{"compound": "2H-CuAlO2", "space_group": "P63/mmc", "method": "PW91", "computed minimum direct band gap [eV]": 2.547}
{"compound": "InAgKCsCl6", "space_group": "P4_2/mmc", "method": "WC", "remark": "doubtful", "hole conductivity effective mass (directional harmonic mean) [m₀]": 0.648}
{"compound": "Zr3HfO8", "space_group": "I-42m", "system": "+1.6% (110) biaxial strain", "method": "PBE", "a [angstrom]": 5.120, "c-axis lattice parameter [angstrom]": 10.70, "crystal density [g/cm3]": 6.872, "average nearest-neighbour interatomic distance [angstrom]": 2.062, "minimum first-shell distance around Hf [angstrom]": 2.040, "maximum distance from Hf to its first-shell neighbors [angstrom]": 2.061}
{"compound": "Sn3SiO8", "space_group": "R-3", "method": "PBEsol", "wavenumber of the lowest-lying optical phonon at the Brillouin zone centre (negative if imaginary) [cm^-1]": 89.40}
{"compound": "A15 V3Si", "space_group": "Pm-3n", "system": "on the lattice of V3Ge", "method": "AM05", "remark": "doubtful: the average over energy may be far from the value at the Fermi level itself, and can even change the other way", "near-Fermi-level density of states (DOS, window half-width ≈ 0.2 eV) [states/eV per atom]": 1.527}
{"compound": "MoNb", "space_group": "Cmmm", "method": "BLYP", "near-Fermi-level density of states (DOS, window half-width ≈ 0.2 eV) [states/eV per atom]": 0.670, "Fermi-surface average of vF [10⁵ m/s]": 7.333}
{"compound": "Pd2Ni7Sn3", "space_group": "P3m1", "method": "PBEsol", "computed VBM–CBM gap [eV]": 0.00}
{"compound": "WZrO5", "space_group": "C2", "system": "ordered, space group C2", "method": "MACE-MPA-0 (machine-learned potential)", "shear modulus (VRH average) [GPa]": 61.73, "Hill Young's modulus EH [GPa]": 165.3, "highest zone-center phonon frequency of the computed cell [cm^-1]": 929.5, "E − E(Amm2 ordering) [meV per atom]": -50.89}